Computed values

4H-carborundum, vacancy on the silicon sublattice next to a vanadium-on-silicon substitution; HSE06 (remark: V_Si–v_Si can rearrange into a lower defect); transition level ε(-/2-) measured from the VBM 2.32 eV; transition level ε(-/2-) measured down from the CBM 0.82 eV; transition level ε(2-/3-) measured from the VBM 2.67 eV; transition level ε(2-/3-) measured down from the CBM 0.47 eV
bismuth oxyselenide(101) (#139), top layer Bi, then O, from the bulk band edges; HSE06; electron affinity 3.4 eV
S4 Sn1 Ta1 (#12); r²SCAN+rVV10; exfoliation energy per unit area 18.5 meV/Å²; energy cost per atom of exfoliating a layer 71 meV/atom; Fermi-level DOS of the isolated layer 0.47 per eV per atom; monolayer WF 5.56 eV; layer thickness z_max − z_min from atomic coordinates 2.85 Å
potassium chromate(VI) (#62), (010) slab, top layer O, then K2CrO2; r2SCAN; E − E_VBM of occupied surface states 0.26 eV; tensile surface stress τ averaged over in-plane directions 0.0 N/m
P3 Y1 Zn3 (#194), neutral V_Y defect, Y-rich; r2SCAN; E_form 4.0 eV
BaZrxNb1−xO3 (x = 0.75) (#221), chemically disordered alloy; r2SCAN; V/N 15 Å³/atom
Cu2ZnSnSe4 (I-42m), Sb on Sn's site, in the growth that favours it most; r²SCAN with HSE06 band edges; midgap formation energy 0.72 eV
ordered Hg0.5Zn0.5Se(110) (#33), top layer Hg, then Se, from the bulk band edges; HSE06; valence band maximum below the vacuum level 6.0 eV